- C18H20CoN4O6 in P-1: r²SCAN+rVV10 elastic stiffness C45 -2.2 GPa, elastic stiffness C46 -1.0 GPa, elastic stiffness C56 2.6 GPa
- orthorhombic RbZnAlAs₂ in Cmme, #67: r²SCAN+rVV10 occupied As 4s band center relative to the valence band maximum -9.92 eV, number of electrons in occupied 4p states per As atom 4.2, occupied As 4p band center relative to the valence band maximum -2.03 eV
- monoclinic Sr₂CeTcO₆ in P2₁/c, #14: r2SCAN Sr-site Vzz -4.66 ×10²¹ V/m², electric field gradient asymmetry η at the strontium nucleus 0.33, size of the Sr NMR quadrupolar coupling CQ 34.4 MHz, highest Sr NQR frequency 5.68 MHz, Tc-site Vzz 0.62 ×10²¹ V/m², electric field gradient asymmetry η at the technetium nucleus 0.35
- tetragonal LaMgCuGa₂ in I4̄m2, #119: r2SCAN K0 72 GPa
- monoclinic Ba₂Au₆GaBi in C2/m, #12: r2SCAN Ba-site Vzz 2.28 ×10²¹ V/m², electric field gradient asymmetry η at the barium nucleus 0.65, size of the Ba NMR quadrupolar coupling CQ 13.0 MHz, highest Ba NQR frequency 6.94 MHz, Ga-site Vzz 6.22 ×10²¹ V/m², electric field gradient asymmetry η at the gallium nucleus 0.61
- Rb2CePaS4 in P2/m: r²SCAN+rVV10 DOS at the Fermi level (SOC included) 0.38 per eV per atom
- CeNi2Al3 in P6/mmm: r2SCAN N(EF) 0.66 per eV per atom
- orthorhombic SrMg₆Zn₆ in Immm, #71: r2SCAN N(EF) 0.31 per eV per atom